When Ca(VO)<sub>2</sub>(PO<sub>4</sub>)<sub>2</sub>·4H<sub>2</sub>O (P1, No. 1) is calculated with r2SCAN+U, the elastic constant (C24) is 0.8 GPa, the elastic constant (C25) is 2.2 GPa, the elastic constant (C26) is -0.5 GPa, the elastic constant (C34) is -2.8 GPa, the elastic constant (C35) is -3.3 GPa and the elastic constant (C36) is 1.2 GPa. We ran r²SCAN on FeSiP<sub>6</sub> (C2/m, No. 12) and found that its elastic constant (C44) is 85.8 GPa, its elastic constant (C55) is 118 GPa, its elastic constant (C66) is 105 GPa, its elastic constant (C15) is 13.4 GPa, its elastic constant (C25) is -0.7 GPa and its elastic constant (C35) is -13.8 GPa.